DFT results

Calculations on a Ga atom (neighbours O at 1.86, 1.88, 1.89 and 1.92 Å; nearest metal Ga at 2.99 Å; 3.99 Å from the defect) at an O vacancy with one H 3.0 Å away (charge 0; as H on metal; the missing O was bonded to 3 Ga; the metals nearest to the vacant site are Ga at 1.2 Å, Ga at 1.8 Å, Ga at 2.5 Å, Ga at 3.1 Å and Ga at 3.2 Å) in amorphous Ga2O3 (a-Ga2O3) with LAK on r²SCAN geometries (remark: not checked against measurements; a learned potential made the glass; the isotropic part lacks core polarization; this form is never the stable one in HSE06) yield an A_iso(⁶⁹Ga) of 37.3 MHz, a smallest-magnitude principal value of the ⁶⁹Ga hyperfine tensor of 35.0 MHz, a ⁶⁹Ga hyperfine principal value (intermediate in magnitude) of 35.8 MHz and a principal value of A(⁶⁹Ga) with the largest magnitude of 41.1 MHz. Calculations on a Si atom (in C3H9Si; bonded to 3 C, and to 3 Ru of the surface) of the adsorbed product of the step SiMe3(NMe2) → SiMe3* + NMe2* on bare Ru(0001) slab (coverage = 0.99/nm2) with RPBE ΔSCF on r²SCAN+rVV10 geometries (remark: its lab check passed, but had no case like this; the product may have lower forms) yield a binding energy of the Si 2p3/2 photoemission line (zero at the Fermi level, calibrated using one measured line) of 99.76 eV. Calculations on diffusion of the pair of substitutional S and a vacancy on Si sites along the coincidence interface of C54 TiSi2(001) with bcc Ta(110) (matched at 6:15 surface cells, rotated by 10.7°, Ta strained by 1.6% and 0.2%, with a the shortest axis and c the longest) with PBEsol (remark: the same calculation in r2SCAN missed its lab check; an idealized interface) yield a migration barrier along [110] of 2.93 eV, a migration activation energy in-plane, at right angles to [110] of 2.93 eV, a migration barrier along the easiest direction, referenced to bulk of 1.94 eV and a migration barrier in the easiest direction minus the bulk's, plus the segregation energy of -0.18 eV. With r²SCAN ΔSCF on r²SCAN+rVV10 geometries, we obtain for an N atom (bonded to 2 C and Si, and to Cu of the surface) of intact adsorbed SiMe3(NMe2) on bare Cu2O(111) surface (coverage = 0.81/nm2) (remark: not checked against measurements; another termination may be more stable; the surface is metastable, as it has a lower form) a shift in nitrogen 1s binding energy from its value for N bonded to 2 C and one Si in N,N-dimethyltrimethylsilylamine vapour of 1.14 eV, an initial-state term of the nitrogen 1s core-level shift (CLS), taking nitrogen bonded to 2 C and Si in an isolated (CH₃)₃SiN(CH₃)₂ molecule as zero of 2.98 eV and a N 1s binding energy shift due to final-state screening (reference: nitrogen attached to 2 C and one Si in an isolated SiMe3(NMe2) molecule) of -1.84 eV.